Simulation summary

DFT-r2SCAN predicts that MgOSc3 in Cmcm has an average Bader volume per Sc atom of 18.7 Å3, an average Bader volume per Mg atom of 23.3 Å3 and an average Bader volume per O atom of 12.8 Å3.
DFT-r2SCAN predicts that PaU2S6 in Immm has a magnetic moment at the Pa site of 0.27 μB and a magnetic moment at the U site of 2.24 μB.